Computed values

At the PBEsol+SOC level, HgNi2Co (P4/mmm, tetragonal) (on the lattice of CoNi2Zn) shows a density of states within about 0.2 eV of the Fermi level of 0.885 states/eV per atom, a largest spin moment on one atom of 1.578 μB and a largest orbital moment on one atom, in size of 0.065 μB.

According to LAK, WRuO5 (Amm2, orthorhombic) has a density of states within about 0.2 eV of the Fermi level of 0.235 states/eV per atom.

According to hybrid DFT (HSE06), CrCo4Ga3 (P4/mmm) (at 4 GPa) has a density of states within about 0.2 eV of the Fermi level of 0.320 states/eV per atom, a spin polarisation near the Fermi level of -4.83 % and a largest spin moment on one atom of 1.928 μB.

According to WC, Ru5Cr (P-62m, hexagonal) has a density of states within about 0.2 eV of the Fermi level of 0.872 states/eV per atom.